Computed values

HSE06 + spin-orbit coupling predicts that n-type carriers in NaCl-type calcium monoselenide has a thermoelectric power at 900 K and a carrier density of 1e+18 cm⁻³ of -630 uV/K, a thermoelectric power at 900 K and a carrier density of 1e+19 cm⁻³ of -432 uV/K, a thermoelectric power at 900 K and a carrier density of 1e+20 cm⁻³ of -240 uV/K and a thermoelectric power at 900 K and a carrier density of 1e+21 cm⁻³ of -84 uV/K. HSE06 + spin-orbit coupling gives n-type carriers in Ga3O3(PO4) (space group R3m) a thermoelectric power at 900 K and a carrier density of 1e+18 cm⁻³ of -506 uV/K, a thermoelectric power at 900 K and a carrier density of 1e+19 cm⁻³ of -310 uV/K and a thermoelectric power at 900 K and a carrier density of 1e+20 cm⁻³ of -134 uV/K. r2SCAN + spin-orbit coupling gives p-type conduction in potassium fluoroselenite (space group P2_1/m) a thermoelectric power at 900 K and a carrier density of 1e+18 cm⁻³ of 815 uV/K, a thermoelectric power at 900 K and a carrier density of 1e+19 cm⁻³ of 617 uV/K, a thermoelectric power at 900 K and a carrier density of 1e+20 cm⁻³ of 419 uV/K and a thermoelectric power at 900 K and a carrier density of 1e+21 cm⁻³ of 222 uV/K. r2SCAN + spin-orbit coupling predicts that holes in K2SiP2 (space group Ibam) has a thermoelectric power at 900 K and a carrier density of 1e+18 cm⁻³ of 710 uV/K, a thermoelectric power at 900 K and a carrier density of 1e+19 cm⁻³ of 513 uV/K, a thermoelectric power at 900 K and a carrier density of 1e+20 cm⁻³ of 316 uV/K and a thermoelectric power at 900 K and a carrier density of 1e+21 cm⁻³ of 122 uV/K. HSE06 + spin-orbit coupling gives n-type carriers in Ba2SiSe4 (space group P2_1/m) a thermoelectric power at 900 K and a carrier density of 1e+18 cm⁻³ of -679 uV/K, a thermoelectric power at 900 K and a carrier density of 1e+19 cm⁻³ of -481 uV/K, a thermoelectric power at 900 K and a carrier density of 1e+20 cm⁻³ of -286 uV/K and a thermoelectric power at 900 K and a carrier density of 1e+21 cm⁻³ of -117 uV/K. r2SCAN + spin-orbit coupling predicts that n-type carriers in L12 HoAl3 (remark: The undoped crystal's own electrons and holes change the coefficient by 10 μV/K or more up to 10²¹ per cm³ at 300 K, up to 10²¹ at 600 K and up to 10²¹ at 900 K, and the second set's often at heavier doping and lower temperature too. Those values hang on the overlap, and on giving electrons and holes the same relaxation time. r2SCAN can close a real gap. In the DFT code and without spin-orbit coupling, HSE06 gives these bands no gap) has a thermoelectric power at 900 K and a carrier density of 1e+18 cm⁻³ of -1 uV/K, a thermoelectric power at 900 K and a carrier density of 1e+19 cm⁻³ of -1 uV/K, a thermoelectric power at 900 K and a carrier density of 1e+20 cm⁻³ of -1 uV/K and a thermoelectric power at 900 K and a carrier density of 1e+21 cm⁻³ of -1 uV/K. HSE06 + spin-orbit coupling gives p-type conduction in WCoB (space group Pnma) a thermoelectric power at 900 K and a carrier density of 1e+18 cm⁻³ of -8 uV/K, a thermoelectric power at 900 K and a carrier density of 1e+19 cm⁻³ of -8 uV/K, a thermoelectric power at 900 K and a carrier density of 1e+20 cm⁻³ of -7 uV/K and a thermoelectric power at 900 K and a carrier density of 1e+21 cm⁻³ of 3 uV/K. HSE06 + spin-orbit coupling predicts that p-type conduction in PtSi3As2 (space group P1) has a thermoelectric power at 900 K and a carrier density of 1e+18 cm⁻³ of 228 uV/K, a thermoelectric power at 900 K and a carrier density of 1e+19 cm⁻³ of 462 uV/K, a thermoelectric power at 900 K and a carrier density of 1e+20 cm⁻³ of 280 uV/K and a thermoelectric power at 900 K and a carrier density of 1e+21 cm⁻³ of 113 uV/K.